Calculated properties

Formula	Space group	System	Functional	Remark	Result
cadmium-doped 4H-SiC (P6_3mc) containing 1.3×10²¹ cm⁻³ of substitutional Cd_C (2.78% of that sublattice)	-	neutral dopant in a periodic supercell, hexagonal site with 4 Si neighbors, undoped r2SCAN lattice parameters, 3m site symmetry, without SOC	TASK on r2SCAN geometries	not checked against measurements; another form is close in energy, and other methods may prefer it	calculated Cd p gap-level centroid, E − E_VBM 2.16 eV; calculated bottom of the Cd p level in the gap, above the valence band edge 1.67 eV; calculated top of the Cd p level in the gap, above the valence band edge 2.86 eV; fractional occupation of the Cd p impurity level within the gap 70 %; Cd share of the in-gap Cd p level 30 %
SnSSe/PtSe2 van der Waals bilayer sliding from AbC AcB to AbC BaC stacking, upper SnSSe layer with Se facing PtSe2, S facing vacuum and Sn in between	-	stacking sequence read from the bottom up, capital letters denote anions, lattice-matched by strain	optB86b-vdW	not checked against measurements; sensitive to the choice of valence shells	work of separation of the AbC BaC stacked bilayer 21.60 meV/Å^2; sliding barrier per cell (AbC BaC start) 18.54 meV per unit cell; area-normalised sliding barrier from the AbC BaC stacking 1.540 meV/Å^2; sliding barrier per cell (AbC AcB start) 15.44 meV per unit cell; maximum interlayer shear stress for sliding out of AbC BaC stacking 323 MPa
bixbyite In2O3	-	(C_O + V_O) complex, charge 0, C1 symmetry, further mode above the host's phonon bands: the only one calculated, largest on a C with 4 In as neighbours	r2SCAN	the defect has a further local mode, which wasn't calculated	mode frequency (harmonic) 652 cm⁻¹
H interstitial near the a-SiO2/β-Ga2O3(-201) interface	-	d = 5.9 Å from interface 2 into a-SiO2, bonding: 1 O (q = +1), 1 Si (q = -1)	HSE06	one site in one model; one charge is only metastable; its depth differs with its charge; this method missed its lab check; includes rebonding	configuration coordinate displacement ΔQ for the +1/0 transition 4.4 amu^½ Å
4H-SiC	P63mc	B on C's site next to S on C's site, in its lowest form at each charge	HSE06	a charge isn't stable at this strain; not checked against measurements	E_form(ε_biax = -2%) − E_form(ε_biax = 0), (001) plane, q = -1, EF = EV 793 meV
amorphous HfO2 on amorphous InGaZnO4	-	In atom (bonded to 3 O at 2.30 to 2.34 Å; 2.8 Å from the defect's centre; 0.1 Å into the amorphous InGaZnO4 from the interface) at an O vacancy (charge 0; 1.9 Å into the amorphous HfO2 from the interface) in a stack	HSE06	one small model of the interface; includes a wider rearrangement of the stack; atoms move off their sites; the carrier is trapped on other atoms nearby	IAO-derived net atomic charge q(In) in the ground state 0.48 e
Pt(111)/w-AlN(0001)/Pt(111) capacitor in short circuit	-	8 cation planes thick, fcc Pt strained to fit the film, abrupt single-domain model, with 1 N removed and 1 O added for each outermost cation at its top interface, polarized away from the top interface	RPBE on r2SCAN+rVV10 geometries	the same calculation in HSE06 missed its lab check; an electrode reconstructed	n-type Schottky barrier with polarisation pointing away from the interface 2.41 eV; conduction-band offset from the electrode Fermi level (P toward the interface) 3.03 eV; p-type SBH (polarization away from the interface) 1.96 eV; hole barrier height for polarization directed toward the interface 1.34 eV
amorphous In-Zn oxide (In:Zn = 2:1)	-	Zn atom (bonded to 4 O; 3.65 Å from the defect) at an O vacancy (charge 0; the missing O was bonded to 3 In; nearest metals In at 1.3 Å, In at 1.7 Å, In at 3.4 Å, Zn at 3.5 Å and In at 3.5 Å)	LAK on r2SCAN geometries	such values missed their lab check; a learned potential made the glass; the structure isn't a minimum in HSE06; it may ionize in a larger cell; includes a lasting rearrangement of the glass	⁶⁷Zn quadrupolar coupling constant C_Q 7.5 MHz
Ni3Si	Pm-3m, cubic	mode I cleavage on (100), L12, cleavage-plane spacing 1.73 Å, Ni+Si-terminated on one side and Ni-terminated on the other	r2SCAN	r2SCAN probably overstates the clean faces' magnetism	tensile stress across the cleavage plane when rigidly opened by 0.15 Å 20.9 GPa; tensile stress across the cleavage plane when rigidly opened by 0.3 Å 32.7 GPa; tensile stress across the cleavage plane when rigidly opened by 0.45 Å 38.5 GPa; tensile stress across the cleavage plane when rigidly opened by 0.51 Å 38.9 GPa; tensile stress across the cleavage plane when rigidly opened by 0.6 Å 38.3 GPa; tensile stress across the cleavage plane when rigidly opened by 0.8 Å 35.2 GPa
monoclinic HfO2(001) after fluorination, with 7.6 F atoms/nm² in bridge sites	-	C atom (in C6H15O3Si; bonded to 3 H and C; one of 3 alike) of reacted Si(OEt)4 (split into C6H15O3Si (on Hf and O) and C2H5O (on Hf)), θ = 0.95 nm⁻²	PBEsol ΔSCF on r2SCAN+rVV10 geometries	not checked against measurements; one of several forms of this termination; the surface is metastable, as it has a lower form; other products may be lower	carbon 1s binding-energy shift relative to gas-phase Si(OC2H5)4 C bonded to 3 H and C 0.31 eV
Si-I	-	Ag_Si defect, charge state +1, S = 1, approximately Cs symmetry	PBEsol on HSE06 geometries	the ground state is unsure	combined contribution of all silver atoms to the net spin magnetisation 0.26 electrons; combined contribution of all silicon atoms to the net spin magnetisation 1.74 electrons
amorphous InGaZnO4 with a low mass density of 5.24 g cm⁻³	-	O atom (neighbours Zn at 2.07 Å (which has 4 O), Zn at 2.07 Å (4 O), In at 2.09 Å (4 O), In at 2.21 Å (5 O); 2.73 Å from the defect) at an O vacancy (charge +2; the missing O was bonded to 2 In, 1 Ga and 1 Zn; nearest metals Zn at 1.9 Å, Ga at 2.0 Å, In at 2.3 Å, In at 3.1 Å and In at 3.6 Å)	LAK with a full core hole on r2SCAN geometries	such values missed their lab check; a learned potential made the glass; includes a lasting rearrangement of the glass	O K-edge XANES onset shift (same atom, with defect minus without) 0.52 eV; O K-edge absorption centroid shift relative to the same atom without the defect -0.02 eV
unsupported (110) slab of rutile SnO2 (space group P42/mnm) containing 6 cation layers	-	bare 2×1 supercell of 43 Å² with 1 Ti substituting for Sn, dopants in cation layer 2 from the surface	PBEsol on r2SCAN+rVV10 geometries	not checked against measurements	solution energy (taking up rutile TiO2 and giving off rutile SnO2) 0.226 eV per Ti; change in vacuum-level offset upon doping (face nearer the dopants minus far face) 0.15 eV
Ru2Si	Pnma, orthorhombic	oxygen displaced off-center from the ruthenium lattice site, Ru 4c site with nearest-neighbor Si at 2.44 Å	PBEsol + defect scattering theory	not checked against measurements	Tr(Δρ0)/(3c) (c → 0) 55.6 μΩ cm per at.%
reactant-side complex (gas-phase protolysis, GeH(OH)3 + H2O → Ge(OH)4 + H2)	-	singlet state	r2SCAN-D4//ωB97X-D3(BJ)	not checked against measurements	enthalpy relative to the separated reactants at 298 K -34.6 kJ/mol
amorphous phase of Hf2Si2O5N2	-	one H2O molecule	r2SCAN on r2SCAN+rVV10 geometries	not checked against measurements; a learned potential made the glass; for the intact gas, which may also react with the glass; may be too low, as a cell with no path isn't counted; in some cells the gas reacts beyond the saddle, or a lower path may be missing	median permeation activation energy EP (4 cells, maximum along the most favorable pathway through the glass, measured from the free gas) 2.05 eV; activation energy for diffusion, from the most stable site to the top of the easiest path through the glass (median of 4 cells) 2.91 eV